gaseous SeEtF, name: ethylfluoroselenium
functional: G0W0@ωB97X-D3(BJ)//ωB97X-D3(BJ)
remark: not checked against measurements
ionisation energy of occupied level 10, counted from the highest, degenerate levels grouped: 20.3 eV
ionisation energy of occupied level 11, counted from the highest, degenerate levels grouped: 22.6 eV
ionisation energy of occupied level 12, counted from the highest, degenerate levels grouped: 25.4 eV
ionisation energy of occupied level 13, counted from the highest, degenerate levels grouped: 36.1 eV